Simulation summary

Calculations on an O vacancy with added NH near the interface of Si4O5N2 on Si(001) (0.3 Å from interface 1 on the amorphous Si₄O₅N₂ side) with r2SCAN (remark: one site in one model; not checked against measurements) yield a passivation reaction energy (negative if exothermic) exchanging atoms with N2 molecules and H2 molecules (Fermi level at mid-gap of Si) of -2.19 eV and a passivation reaction energy (negative if exothermic) from NH3, releasing H2 (Fermi level at mid-gap of Si) of -1.20 eV.
With HISS, we obtain for a near-interfacial (V_O + NH) defect in a-SiO₂/a-InGaZnO₄ heterostructure model 2 (1.3 Å from interface 2 on the amorphous InGaZnO₄ side) (remark: one site in one model; a lower structure may be missing; includes a wider rearrangement of the stack; an unsure charge correction; not checked against measurements) a passivation reaction energy (negative if exothermic) exchanging atoms with N₂ molecules and H₂ molecules, Fermi level at mid-gap of amorphous InGaZnO₄ of 1.49 eV and an energy of the passivation reaction with NH₃ that releases H₂ (negative = exothermic), EF at midgap of amorphous InGaZnO₄ of 2.72 eV.
With HSE06, we obtain for a near-interface O vacancy with added NH, for a-HfO₂ on a-In₂O₃ (5.4 Å from interface 1 on the amorphous HfO₂ side) (remark: one site in one model; a nearby site is lower; a lower state of another sort isn't counted; a lower structure may be missing; the passivant doesn't stay bonded at the defect; includes a wider rearrangement of the stack; not checked against measurements) a passivation reaction energy (negative if exothermic) exchanging atoms with N₂ molecules and H₂ molecules, Fermi level at mid-gap of amorphous In₂O₃ of -0.11 eV and an energy of the passivation reaction with NH₃ that releases H₂ (negative = exothermic), EF at midgap of amorphous In₂O₃ of 1.00 eV.